First-principles data

According to PBEsol+D3(BJ), InGa2AlAs4 (indium gallium aluminum arsenide) in I-4, #82 has a calculated bandgap energy of 0.56 eV.